First-principles data

breaking of the Si–F bond in Si(OH)F<sub>2</sub>-F by aqueous OH⁻, with 3 extra explicit water molecules and 1 M etchant, via an associative route other than the lowest route identified
functional: ωB97M-V/C-PCM//B3LYP-D4
remark: this method missed its lab check
Gibbs free energy of activation ΔG‡ at 25 °C for the greatest climb from the reactants or any previously reached minimum: 48.9 kJ mol⁻¹

substrate-free ultrathin HfO<sub>2</sub> film (polar orthorhombic Pmn21 parent phase, (101) orientation, 2 cation layers), indexed with a = 3.4 Å, b = 5.1 Å, c = 3.8 Å, no adsorbates, positive and negative faces defined by the polarization of the unrelaxed slab
functional: one-shot HSE06 on r2SCAN+rVV10 orbitals and geometries
remark: not checked against measurements; the film left that phase as it relaxed, and what it became depends on the search; the k-mesh can miss a band edge
ionization energy at the positive polar face: 8.37 eV
ionization potential (IP) of the negative polar face: 8.37 eV
electron affinity of the positive polar surface: 2.34 eV
electron affinity of the negative polar surface: 2.34 eV
calculated electronic band gap (counting any surface states): 6.03 eV

α-cristobalite SiO2(101) with 4.9 NH2 per nm², reaction N-H* + MoCl5 → N-MoCl4* + HCl, 1.63 nm² cell, gas at 10 Pa
functional: transition-state theory on HSE06-D3(BJ)//r2SCAN+rVV10
remark: not checked against measurements; the adsorbed by-product has given its proton to another atom; the slab has a lower form; the surface is metastable, as it has a lower form
Arrhenius activation energy for product desorption into the gas phase at 250 °C: 0.75 eV
lg(k<sub>des</sub>/s⁻¹) for gaseous product desorption, T = 250 °C: 9.4

AlH<sub>3</sub> on Al/Ni-terminated NiAl(110)
functional: RPBE//rev-vdW-DF2
remark: the same calculation in rev-vdW-DF2 missed its lab check
adsorbate binding energy (negative = attractive): -1.62 eV
formation energy from bulk Al and gaseous H<sub>2</sub>: -0.32 eV

elementary step CH2CNHC* → CH2CNC* + H* at the Co/Si-terminated (100) surface of CoSi
functional: optB88-vdW//rev-vdW-DF2
remark: not checked against measurements
ΔE<sub>rxn</sub> (species adsorbed separately): -0.30 eV

clean Mo(110), MoOCl4 adsorbed on a full inhibitor layer of bis(dimethylamino)dimethylsilane (bound by SiMe2(NMe2)2 → SiC6H17N2* + ½ H2; 2.0 per nm²), less one molecule per cell,, 1.54 nm² supercell, gas pressure 10 Pa
functional: transition-state theory on rev-vdW-DF2//r2SCAN+rVV10
remark: not checked against measurements; with estimated vibrations
log10 of the equilibrium site occupancy (fraction of sites) by the intact molecule at 400 °C, neglecting reactions: 0.0

clean C54-TiSi<sub>2</sub>(001), surface Ti atom (bonded to H and 8 Si; 0.1 Å below the adsorbate-free surface's top heavy atom) beside reacted HCl (split into Cl (on Ti) and H (on Si and Ti)), at a coverage of 0.64/nm²
functional: RPBE ΔSCF on r2SCAN+rVV10 geometries
remark: its lab check passed, but had no case like this; the thin slab distorts; the surface is metastable, as it has a lower form; includes a rearrangement of the slab; its calibration, in a metal, may not carry over; other products may be lower
Fermi-referenced Ti 2p3/2 XPS binding energy calibrated to a single measured peak: 453.85 eV

monoclinic (P21/c) Hf0.5Zr0.5O2 with Ce on 6.25% of the cation sites, stress-free, one quasi-random Hf15Zr15Ce2O64 cell
functional: DFT-PBEsol
remark: not checked against measurements
energy difference from the polar Pca2_1 phase, E − E(Pca2_1): -42.2 meV per formula unit

bare (100) face of TiN, reaction HfCp(OMe)3 → C8H13HfO3* + H* (by C-H scission, with the H going to the surface's N; HfCp(OMe)3 = (cyclopentadienyl)trimethoxohafnium), 1.16 nm² supercell
functional: optB88-vdW//r2SCAN+rVV10
remark: not checked against measurements
energy of the adsorbed products relative to the separated reactants: -1.97 eV

SiH<sub>2</sub>Cl_ads → SiH<sub>2</sub>_ads + Cl_ads on silicon-terminated TaSi<sub>2</sub>(10-12)
functional: rev-vdW-DF2
d<sub>TS</sub>(Si-Cl), breaking bond: 2.25 Å
rigid-slab imaginary frequency at the first-order saddle point, given as a positive number: 36 1/cm
Q<sub>ads</sub>^TS (Bader, net): -0.54 e
zero-point vibrational energy correction to the forward reaction barrier: 0.02 eV

freestanding (100)-oriented ZrO<sub>2</sub> thin film 6 cation layers thick, cut from the ferroelectric orthorhombic Pca2_1 phase, polar axis along [001], (1×2) surface cell, no adsorbates
functional: r2SCAN+rVV10
remark: not checked against measurements; the k-mesh can miss a band edge
ionisation energy I (mean of top and bottom faces): 7.57 eV
electron affinity χ (two-surface average): 3.57 eV
calculated electronic band gap (counting any surface states): 4.01 eV

orthorhombic Pca21 ZrO<sub>2</sub> in which La takes 12.5% of the metal sites by filling one adjacent metal plane after another normal to the a axis and 3.12% of the O atoms are removed to balance the charge, Zr<sub>28</sub>La<sub>4</sub>O<sub>62</sub> cell at zero stress, most favorable ferroelectric switching path found without constraints in 32 formula units
functional: r2SCAN+rVV10
remark: not checked against measurements; a more distorted form of the stress-free polar phase is lower
ferroelectric switching barrier: 68.1 meV per formula unit

a bilayer of H-MoSTe (Te-Mo-S from the bottom) on WSe2 in AbA BcB stacking, sites lettered from the bottom, anions in capitals, strained to a common lattice
functional: HSE06 on r2SCAN+rVV10 geometries
remark: not checked against measurements
calculated electronic band gap: 1.23 eV

Sc-doped wurtzite AlN with Sc on 8.33% of cation sites, relaxed lattice parameters and positions (zero stress), one Al<sub>44</sub>Sc<sub>4</sub>N<sub>48</sub> SQS, no configurational averaging
functional: r2SCAN+rVV10
mean Born effective charge of Al, ⊥ c: 2.55 e
mean Z*<sub>∥</sub>(Al), parallel to c: 2.71 e
mean Born effective charge of Sc, ⊥ c: 2.94 e
mean Z*<sub>∥</sub>(Sc), parallel to c: 3.16 e
mean Born effective charge of N, ⊥ c: -2.59 e
mean Z*<sub>∥</sub>(N), parallel to c: -2.74 e

gas-phase ion-pair dissociation e⁻ + B(O)H → BO⁻ + H⁺ + e⁻
functional: CCSD(T)//ωB97X-D3(BJ)
remark: not checked against measurements
0 K thermochemical threshold energy: 15.82 eV

α-Al<sub>2</sub>O<sub>3</sub> (space group R-3c), interstitial C, BTE-RTA, T = 300 K, q = +4, n<sub>def</sub> = 1e20 cm⁻³, carrier-phonon scattering not included
functional: HSE06 (partly with r2SCAN force constants) + T-matrix and Boltzmann transport
remark: the same calculation in r2SCAN missed its lab check on dopants that give free carriers; the defect's scattering is probably a little low
phonon frequency f_50 at 50% of the accumulated κ<sub>ph</sub>: 3.9 THz
Λ<sub>ph</sub> at 50% cumulative κ<sub>ph</sub>: 75 nm